Simulation summary

With r2SCAN meta-GGA, we obtain for RuRhPt [Imm2, #44] a CIELAB lightness L* of 91, an a* value of -1, a yellowness (b*) of 2 and a C* (CIELAB color) of 2.

Calculations on Y6Pd5Cu [Cmmm, #65] with r2SCAN meta-GGA yield a CIELAB lightness L* of 75, an a* value of 5, a yellowness (b*) of 18 and a C* (CIELAB color) of 19.

With r2SCAN meta-GGA, we obtain for MgRhPt [Imma, #74] a CIELAB lightness L* of 85, an a* value of 0.00, a yellowness (b*) of 2 and a C* (CIELAB color) of 2.

With r2SCAN meta-GGA, we obtain for TaNbB3 [Cmcm, #63] a CIELAB lightness L* of 79, an a* value of 2, a yellowness (b*) of 4 and a C* (CIELAB color) of 4.